Q: What does DFT (r2SCAN) give for interstitial-type Cu defect near the boundary of a SiO2 layer on Si3N4 (0.5 Å into the amorphous SiO2 from interface 2, bonded to 2 N + 2 O at charge +2, bonded to 1 N + 1 O + 2 Si at charge -1) (remark: one site in one model; a metastable level in HSE06; its depth differs with its charge; the same calculation in HSE06 missed its lab check)?
A: The transition level above valence band of amorphous Si3N4 (+1/0) is 2.35 eV.